DFT results

* gas-phase dissociation nacnac → CH3NC(CH3)CHCCH3 + NMe, parent molecule: the neutral radical of the N,N'-dimethyl-2,4-pentanediiminato ligand: ωB97M-V//ωB97X-D3(BJ) (remark: not checked against measurements) dissociation energy at 0 K 4.14 eV
* the gas-phase dissociation HfMeF → HfF + CH3: PBE0-D3(BJ)//ωB97X-D3(BJ) (remark: not checked against measurements; the spin-orbit correction may lower a closed shell slightly too much) dissociation energy at 0 K 2.88 eV
* gas-phase bond fission of CHF₂CF₂CH₂F yielding CHF₂CF₂CH₂ + F, parent molecule: 1,1,2,2,3-pentafluoropropane: B2GP-PLYP-D3(BJ)//ωB97X-D3(BJ) (remark: not checked against measurements) dissociation energy at 0 K 4.58 eV
* gas-phase dissociation RhCp(CO)(NCMe) → RhCp(CO) + MeCN, NCMe: acetonitrile: ωB97M-V//ωB97X-D3(BJ) (remark: not checked against measurements; a ground state's spin is unsure) dissociation energy at 0 K 1.25 eV
* the gas-phase dissociation AlH2(NiPr2) → AlH(NiPr2) + H: ωB97M-V//ωB97X-D3(BJ) (remark: not checked against measurements) dissociation energy at 0 K 3.73 eV
* gas-phase bond fission of GeOCl₂ yielding GeOCl + Cl: PBE0-D3(BJ)//ωB97X-D3(BJ) (remark: not checked against measurements) dissociation energy at 0 K 3.27 eV
* the gas-phase dissociation MoO2(Me-amd)2 → MoO(Me-amd)2 + O, Me-amd: N,N'-dimethylacetamidinato: PBE0-D3(BJ)//ωB97X-D3(BJ) (remark: not checked against measurements) dissociation energy at 0 K 4.92 eV
* gas-phase dissociation SiH(NHMe) → SiH + NHMe: ωB97M-V//ωB97X-D3(BJ) (remark: not checked against measurements) dissociation energy at 0 K 4.35 eV
* gas-phase dissociation ZrCl3(NHMe) → ZrCl3 + NHMe: ωB97M-V//ωB97X-D3(BJ) (remark: not checked against measurements) dissociation energy at 0 K 4.01 eV
* gas-phase dissociation AlBr3(NCMe) → AlBr3 + MeCN, NCMe: acetonitrile: CCSD(T)//ωB97X-D3(BJ) (remark: not checked against measurements) dissociation energy at 0 K 1.18 eV
* the gas-phase dissociation SnHBr2 → SnBr2 + H: CCSD(T)//ωB97X-D3(BJ) (remark: not checked against measurements) dissociation energy at 0 K 1.06 eV
* reaction CoO(g) → Co(g) + O(g): ωB97M-V//ωB97X-D3(BJ) (remark: not checked against measurements; unsure, as CCSD(T) disagrees) dissociation energy at 0 K 4.06 eV
* the gas-phase dissociation GeF2I2 → GeFI2 + F: PBE0-D3(BJ)//ωB97X-D3(BJ) (remark: not checked against measurements) dissociation energy at 0 K 4.76 eV
* gas-phase bond fission of TeO₂Cl₂ yielding TeO₂Cl + Cl: CCSD(T)//ωB97X-D3(BJ) (remark: not checked against measurements) dissociation energy at 0 K 2.42 eV
* gas-phase bond fission of GaH₃(CO) yielding GaH₂(CO) + H: CCSD(T)//ωB97X-D3(BJ) (remark: not checked against measurements) dissociation energy at 0 K 3.30 eV
* gas-phase bond fission of TaOCl₂ yielding TaOCl + Cl: PBE0-D3(BJ)//ωB97X-D3(BJ) (remark: not checked against measurements; a ground state's spin is unsure; lacks the spin-orbit correction) dissociation energy at 0 K 5.36 eV
* gas-phase bond fission of CuCl(NH₂) yielding Cu(NH₂) + Cl: ωB97M-V//ωB97X-D3(BJ) (remark: not checked against measurements; the double hybrid and the other functionals disagree) dissociation energy at 0 K 3.50 eV
* gas-phase dissociation AlCl2(OPh) → AlCl(OPh) + Cl: B2GP-PLYP-D3(BJ)//ωB97X-D3(BJ) (remark: not checked against measurements) dissociation energy at 0 K 4.94 eV
* gas-phase dissociation Hf(NMe2)(OH) → Hf(NMe2) + OH: PBE0-D3(BJ)//ωB97X-D3(BJ) (remark: not checked against measurements) dissociation energy at 0 K 5.48 eV
* gas-phase dissociation MoO2MeCl → MoO2Me + Cl: PBE0-D3(BJ)//ωB97X-D3(BJ) (remark: not checked against measurements) dissociation energy at 0 K 4.51 eV
* the gas-phase dissociation P(NH2) → P + NH2: PBE0-D3(BJ)//ωB97X-D3(BJ) (remark: not checked against measurements; a ground state's spin is unsure) dissociation energy at 0 K 3.19 eV
* gas-phase dissociation GaMe(vinyl) → Ga(vinyl) + CH3: B2GP-PLYP-D3(BJ)//ωB97X-D3(BJ) (remark: not checked against measurements) dissociation energy at 0 K 1.36 eV
* gas-phase dissociation Mg(iPr)Cl → Mg(iPr) + Cl: PBE0-D3(BJ)//ωB97X-D3(BJ) (remark: not checked against measurements) dissociation energy at 0 K 4.68 eV
* gas-phase dissociation MoCpH(CO) → MoCpH + CO: ωB97M-V//ωB97X-D3(BJ) (remark: not checked against measurements; a ground state's spin is unsure) dissociation energy at 0 K 1.68 eV
* the gas-phase dissociation CrCl4 → CrCl3 + Cl: PBE0-D3(BJ)//ωB97X-D3(BJ) (remark: not checked against measurements) dissociation energy at 0 K 2.41 eV
* gas-phase bond fission of SiH₂(PH₃) yielding SiH(PH₃) + H: r2SCAN-D4//ωB97X-D3(BJ) (remark: not checked against measurements) dissociation energy at 0 K 3.05 eV
* gas-phase bond fission of InF₃(CO) yielding InF₂(CO) + F: ωB97M-V//ωB97X-D3(BJ) (remark: not checked against measurements) dissociation energy at 0 K 4.60 eV
* the gas-phase dissociation InMe2(NMe2) → InMe2 + NMe2: r2SCAN-D4//ωB97X-D3(BJ) (remark: not checked against measurements) dissociation energy at 0 K 2.43 eV
* the gas-phase dissociation EtCHO → CH2CH2CHO + H, parent molecule: propanal: B2GP-PLYP-D3(BJ)//ωB97X-D3(BJ) (remark: not checked against measurements) dissociation energy at 0 K 4.22 eV
* gas-phase dissociation ZnEt2(NMe3) → ZnEt2 + NMe3: ωB97M-V//ωB97X-D3(BJ) (remark: not checked against measurements) dissociation energy at 0 K 0.45 eV
* gas-phase dissociation Ru(MeCp)H → Ru(MeCp) + H: PBE0-D3(BJ)//ωB97X-D3(BJ) (remark: not checked against measurements) dissociation energy at 0 K 3.11 eV
* the gas-phase dissociation Ru(OMe) → Ru + OCH3: r2SCAN-D4//ωB97X-D3(BJ) (remark: not checked against measurements; an atom's spin-orbit lowering may be too small) dissociation energy at 0 K 2.80 eV